At the PET-OMat-S (machine-learned potential) level, VWPd (P4/nmm) shows a volume of 15.0 Å³ per atom.